Simulation summary

amorphous oxide with a metal composition of In:Ga:Zn = 3:1:2, Zn atom (bonded to 4 O; 3.82 Å from the defect) at an O vacancy holding one H (charge -1; as H on metal; the missing O was bonded to 2 In, 1 Ga and 1 Zn; nearest metals Zn at 1.9 Å, Ga at 2.0 Å, In at 2.1 Å, In at 2.4 Å and Ga at 3.4 Å) by HSE06 on r2SCAN geometries (remark: such values missed their lab check; a learned potential made the glass; it may ionize in a larger cell; metals trap two of the electrons, and in HSE06 such forms are almost never as stable as charge +1) => ⁶⁷Zn C_Q -20.8 MHz
Hf0.5Zr0.5O2:Gd (Pca2₁, 6.25% cation-site substitution, 1.56% of O sites vacant for charge balance), (111) thin film, in-plane biaxial strain +1%, one Hf15Zr15Gd2O63 quasirandom supercell, homogeneous ferroelectric switching with the path passing through the tetragonal polymorph by LDA (remark: not checked against measurements; the tetragonal structure is distorted) => ferroelectric switching barrier 41.2 meV per formula unit, energy difference between the reversed and initial states at fixed dopant positions 16.4 meV per formula unit, Ps along c (ΔP/2) 49.0 μC cm⁻²
wurtzite GaN with Yb on 33.3% of the cation sites, stress-free, one quasi-random Ga32Yb16N48 cell by r2SCAN+rVV10 => calculated density 7.577 g/cm^3, effective polar phonon frequency perpendicular to c 503 1/cm, effective polar phonon frequency (∥ c) 426 1/cm
Sn_6 on bare Si(100)-p(2×2) featuring buckled surface dimers, no passivation, energetically preferred flat adsorption geometry by r2SCAN+rVV10 (remark: the flat form isn't level) => r_min(Sn-Sn) within the cluster 2.89 angstrom, shortest distance to a surface Si atom 2.60 angstrom, Q_Bader of the cluster 1.25 e, Σm_Hirshfeld over the cluster atoms (spin only) 0.0 Bohr magnetons, cluster–support adhesion energy, E_adh (gas-phase cluster fixed in the adsorbed geometry as reference, positive for binding) 12.09 eV
isolated neutral Be–Ba diatomic system, lowest-energy state found, with respect to the isolated atoms by scalar-relativistic ωB97M-V (remark: not checked against measurements) => interatomic potential at 0.9 Å 85.77 eV, interatomic potential at 1 Å 59.78 eV, interatomic potential at 1.1 Å 41.75 eV, interatomic potential at 1.2 Å 29.03 eV, interatomic potential at 1.3 Å 20.27 eV, interatomic potential at 1.4 Å 14.33 eV
dehydrated a-SiO2 surface carrying free OH groups (1.4 per nm²) alongside strained, exposed Si atoms, C atom (bonded to 3 H, and to Si of the surface) of intact adsorbed AlMe3, coverage = 0.69/nm2 by HSE06 ΔSCF on r2SCAN+rVV10 geometries (remark: not checked against measurements; one small patch, and a learned potential made the glass; the surface is metastable, as it has a lower form; partly dissociated, with a bond stretched by over 18%; at best metastable, as a reacted form is lower) => shift in C 1s binding energy from that of C bonded to 3 H and Al in gaseous trimethylaluminum (TMA) 1.07 eV
GaN (F-43m), inclusion of four hexagonally stacked layers on (111), both faces together, repeated every 49 Å by HSE06 on r2SCAN geometries (remark: not checked against measurements) => theoretical band gap of the perfect crystal 3.017 eV
cleavage of the MoF3–S bond in gas-phase MoSF3 by r2SCAN-D4//ωB97X-D3(BJ) (remark: not checked against measurements) => bond dissociation energy D_0 4.21 eV
interstitial H near the a-SiO2/a-InGaZnO4 interface, 1.5 Å from interface 1 in a-SiO2, bonded to 1 O for q = +1 and to 1 In + 1 Zn for q = -1 by HISS (remark: one site in one model; shallow levels aren't counted) => most stable charge state over the full EF range of the a-InGaZnO4 bandgap 1 e
HfO2 (P2_1/c, no. 14), shear along [010] on (101) with the remaining stresses relaxed, baddeleyite cell with a < b < c and β = 100° by RPBE => true shear stress at a shear strain of 14% 8.01 GPa
wurtzite GaN co-doped with Zn (4.17% of cation sites) and Ge (4.17% of cation sites), cell and ions relaxed to zero stress, single Ga44Zn2Ge2N48 SQS cell by LDA (remark: not checked against measurements) => static k value perpendicular to the c-axis at fixed strain 9.84, ε∥(0) for E ∥ c at fixed strain 10.83
V_O with added H near the a-HfO2/a-In3GaZn2O8 interface, within non-crystalline In3GaZn2O8, 6.4 Å from interface no. 1 by HSE06 (remark: one site in one model; the passivant doesn't stay bonded at the defect) => net magnetic moment (spin only) in charge state +1 0.00 Bohr magnetons, length of the shortest bond formed by the H atom, with O, charge state +1 0.976 angstrom, IAO charge of the H atom, charge state +1 0.36 e